Calculated properties

With r²SCAN, we obtain for Ga6P2NAs3 [#157] a mixing enthalpy with respect to P3m1 Ga2PAs and P3m1 Ga2NAs of -26.69 meV/atom.